{"compound": "lutetium beryllium fluoride LuBeF5", "space_group": "P4/n", "method": "DFT (r2SCAN)", "theoretical least direct gap [eV]": 7.45}
{"compound": "Zr2N2ICl", "space_group": "C2/m", "method": "r²SCAN+rVV10", "hole mass in the heaviest direction [mₑ]": 46.99, "holes' distance to the next band at their edge [eV]": 0.11, "electrons' least distance to the next band, among the states near their edge [eV]": 1.04, "holes' least distance to the next band, among the states near their edge [eV]": 0.08, "mean hole mass within the layers [mₑ]": 0.75}
{"compound": "RbY3S4", "space_group": "R-3m", "method": "DFT (r2SCAN)", "resistivity at 300 K of a square wire 8 nm wide in r2SCAN [μΩ cm]": 70.5}
{"compound": "BiTaO4 (bismuth tantalate)", "space_group": "P2/c", "method": "DFT (r2SCAN)", "mean electron mass [electron masses]": 1.82}
{"compound": "CsTa(PO4)2", "space_group": "P2_1/m", "method": "DFT (r2SCAN)", "density [g/cm³]": 4.06, "energy above competing phases [meV/atom]": 19, "cohesive energy [eV/atom]": 5.85}
{"compound": "indium chromium oxide InCrO3", "space_group": "R3c", "method": "r²SCAN+U+rVV10", "mean electron mass [electron masses]": 0.41}
{"compound": "BiTeCl", "space_group": "P63mc", "method": "r²SCAN+rVV10", "net moment [μB per atom]": 0.00}
{"compound": "NaPdPCl6", "space_group": "P-1", "method": "r²SCAN+rVV10", "density [g/cm³]": 2.53, "energy above competing phases [meV/atom]": 6, "cohesive energy [eV/atom]": 3.00}
{"compound": "K2LuScS4", "space_group": "P-3m1", "method": "a calculation of effective masses (r²SCAN on HSE06's structure, without spin-orbit coupling)", "mean hole mass [mₑ]": 0.91, "density-of-states mass of the electrons [mₑ]": 2.48, "electron mass in the lightest direction [mₑ]": 0.78, "electron mass in the heaviest direction [mₑ]": 2.81, "electrons' distance to the next band at their edge [eV]": 0.59, "density-of-states mass of the holes [mₑ]": 2.35}
{"compound": "indium aluminum arsenide InAl2As3", "space_group": "Imm2", "method": "r²SCAN+rVV10", "remark": "without LO-TO splitting", "top optical phonon [cm⁻¹]": 359}
{"compound": "K3BN2", "space_group": "P4_2/mnm", "method": "r²SCAN+rVV10", "theoretical Kane energy of the transition across the least direct gap [eV]": 0.00}
{"compound": "K2BeTiO4", "space_group": "P21", "method": "DFT (r2SCAN)", "energy above competing phases [meV/atom]": 43}
{"compound": "hafnium nickel aluminum antimonide Hf2Ni2AlSb", "space_group": "P-4m2", "method": "DFT (r2SCAN)", "density [g/cm³]": 9.63, "cohesive energy [eV/atom]": 5.34, "states at Fermi level [per eV per atom]": 0.138}
{"compound": "lanthanum beryllium nitride LaBe2N2", "space_group": "I4_1/amd", "method": "DFT (r2SCAN)", "density [g/cm³]": 4.65, "energy above competing phases [meV/atom]": 330, "cohesive energy [eV/atom]": 5.15, "states at Fermi level [per eV per atom]": 0.38}
{"compound": "Re3BeAlSi4", "space_group": "Cm", "method": "hybrid DFT (HSE06)", "volume [Å³ per atom]": 12.6}
{"compound": "NaLi2AlAs2", "space_group": "I-42d", "system": "start: r²SCAN", "method": "G0W0 from r²SCAN", "least direct gap by G0W0 from r2SCAN [eV]": 2.57, "excess of the least direct gap over the band gap by G0W0 from r2SCAN [eV]": 0.00}
{"compound": "scandium indium telluride ScInTe2", "space_group": "R-3m", "method": "r²SCAN+rVV10", "highest vibration at Γ, without the longitudinal shift [cm⁻¹]": 242, "lowest optical vibration [cm⁻¹]": 54, "frequency of Sc in step with its own copies [cm⁻¹]": 184}
{"compound": "ScPS4 (scandium thiophosphate)", "space_group": "C2/m", "method": "the Bethe-Salpeter equation (on r²SCAN's bands)", "binding energy of the lowest singlet exciton by the Bethe-Salpeter equation [eV]": 0.456, "height of the lowest singlet exciton above the lowest triplet [meV]": 117.1}
{"compound": "Sc2TiSb3", "space_group": "R-3m", "method": "DFT (PBEsol)", "resistivity at 300 K of a square wire 8 nm wide [μΩ cm]": 56.7}
{"compound": "CsLaW2O8", "space_group": "P4/nnc", "method": "r²SCAN, of the electrons alone, at long wavelengths", "refractive index": 1.819, "birefringence": 0.003}
{"compound": "AcZnPO", "space_group": "P4/nmm", "system": "temperature: 300", "method": "Boltzmann equation in PET-OMat (on a structure that the potential relaxed and DFT didn't)", "mean lattice thermal conductivity at 300 K by the Boltzmann equation in a learned potential [W/(m K)]": 6.10, "lattice thermal conductivity in its best direction at 300 K by the Boltzmann equation in a learned potential [W/(m K)]": 8.20, "lattice thermal conductivity in its worst direction at 300 K by the Boltzmann equation in a learned potential [W/(m K)]": 2.00, "ratio of the best direction's lattice thermal conductivity to the worst's at 300 K by the Boltzmann equation in a learned potential": 4.12, "mean lattice thermal conductivity with one isotope of each element at 300 K by the Boltzmann equation in a learned potential [W/(m K)]": 6.20, "mean width of the phonons, as a share of their frequency, at 300 K by the Boltzmann equation in a learned potential [%]": 2.3}
{"compound": "Ca5MgP4", "space_group": "Pm", "method": "r²SCAN+rVV10", "energy of formation [eV per atom]": -1.27}
{"compound": "Ca3La(BO3)3", "space_group": "Ama2", "method": "DFT (r2SCAN)", "density [g/cm³]": 3.54, "energy above competing phases [meV/atom]": 30, "cohesive energy [eV/atom]": 6.58}
{"compound": "Mn3GeSeS3", "space_group": "R3m", "method": "r²SCAN+rVV10", "density-of-states mass of the electrons [mₑ]": 0.47, "electron mass in the lightest direction [mₑ]": 0.36, "electron mass in the heaviest direction [mₑ]": 0.49, "electrons' distance to the next band at their edge [eV]": 0.07, "density-of-states mass of the holes [mₑ]": 0.10, "hole mass in the lightest direction [mₑ]": 0.10}
{"compound": "strontium tin selenide Sr2SnSe3", "space_group": "P-3m1", "method": "at 0 K, the Pockels tensor", "largest clamped Pockels coefficient r [pm/V]": 0.00, "largest clamped n³r over the permittivity along the field [pm/V]": 0.00, "clamped n³r in the best direction [pm/V]": 0.0}
{"compound": "Re2O5(SO4)2", "space_group": "Pbcm", "method": "r²SCAN+rVV10", "density [g/cm³]": 5.02, "energy above competing phases [meV/atom]": -57, "cohesive energy [eV/atom]": 4.96}
{"compound": "Nb8RhIn intermetallic", "space_group": "P4/mmm", "method": "a learned potential, on a structure that the potential relaxed and DFT didn't", "volume by a learned potential, on a structure that it relaxed and DFT didn't [Å³ per atom]": 17.70, "formation energy by a learned potential, on a structure that it relaxed and DFT didn't [eV per atom]": -0.097, "energy above rivals by a learned potential, on a structure that it relaxed and DFT didn't [meV per atom]": 60}
{"compound": "sodium platinum boride NaPtB", "space_group": "Cmce", "method": "DFT (r2SCAN)", "energy of formation [eV per atom]": -0.30}
{"compound": "rhenium boride Re2B3", "space_group": "R-3m", "method": "DFT (r2SCAN)", "net moment [μB per atom]": 0.00}
{"compound": "β-K2Te2", "space_group": "P63/mmc", "method": "r²SCAN+rVV10 with independent particles and HSE06's gap, at long wavelengths", "long-wave birefringence by independent particles": 0.566, "long-wave refractive index by independent particles": 2.19}
{"compound": "lithium magnesium silicide LiMgSi", "space_group": "F-43m", "method": "DFT (PBEsol)", "resistivity at 300 K of a square wire 8 nm wide [μΩ cm]": 29.3}
{"compound": "LaMgNiIn3 intermetallic", "space_group": "Cmcm", "method": "DFT (r2SCAN)", "volume [Å³ per atom]": 22.8}